DFT results

At the PET-OMAD-S (machine-learned potential) level, Hf2ZrNb2N5 [Immm] (+2.25% biaxial strain in the (001) plane) shows a cell volume per atom of 11.4 Å³ per atom.
At the PET-OMAD-S (machine-learned potential) level, NaAlH4 [I4_1/a] (-1.5% biaxial strain in the (001) plane) shows a total energy per atom referenced to zero strain of 0.807 meV/atom and a mean in-plane stress σ∥ (positive = tensile) of -0.809 GPa.
At the MACE-MPA-0 (machine-learned potential) level, GePb9 [R3m] shows a VRH shear modulus G of 5.33 GPa, an isotropic Young's modulus in the Voigt–Reuss–Hill (VRH) scheme of 15.06 GPa, a second-order elastic constant C11 of 36.53 GPa, a second-order elastic constant C12 of 24.79 GPa, a second-order elastic constant C13 of 23.91 GPa and a second-order elastic constant C33 of 39.32 GPa.
According to LAK, MgZnSe2 [Cm] (+1.6% biaxial strain in the (100) plane) has a hole eff. mass (directional harmonic avg.) of 0.561 mₑ.
According to DFT (PBEsol), CaF2-type CoSi2 (+0.8% biaxial strain in the (001) plane) has a density of states within about 0.2 eV of the Fermi energy of 0.343 states/eV per atom, a mean Fermi velocity ⟨vF⟩ of 7.461 10⁵ m/s, a total energy per atom referenced to zero strain of 1.133 meV/atom and a mean in-plane stress σ∥ (positive = tensile) of 1.862 GPa.
According to DFT (PBE), VMoNbO6 [Cm] has a volumetric mass density of 5.134 g/cm³, a mean nearest-neighbor separation of 1.962 angstrom, a unit-cell edge length a of 14.42 angstrom, a b lattice parameter of 3.110 angstrom, a c-axis lattice parameter of 4.846 angstrom and a lattice angle β of the conventional cell of 91.67 degrees.
According to DFT-LDA, fcc Ni (no spin) (remark: doubtful) has a density of states within about 0.4 eV of the Fermi energy of 2.112 states/eV per atom.
At the revTPSS level, WNbSiGe [Pmm2] (remark: doubtful: it includes the strain energy of another functional's geometry) shows a ΔEf of -0.19 eV atom⁻¹.
According to DFT (PBEsol), CeLaFe4 [F-43m] (remark: doubtful) has a cell volume per atom of 15.3 Å³ per atom.
According to r2SCAN meta-GGA, ScSi2NbO8 [I-4m2] (-1.2% biaxial strain in the (110) plane) has a hole eff. mass (directional harmonic avg.) of 2.346 mₑ, a total energy per atom referenced to zero strain of 3.699 meV/atom and a mean in-plane stress σ∥ (positive = tensile) of -4.454 GPa.
At the optB88-vdW level, Na4Mn4PAs3 [Pmm2] (no spin) shows a density of states within about 0.4 eV of the Fermi energy of 0.937 states/eV per atom.
According to SevenNet-l3i5 (machine-learned potential), CdSrCuO3 [Imm2] has a frequency of the lowest Γ-point optical mode (negative values denote imaginary frequencies) of -118.2 cm-1.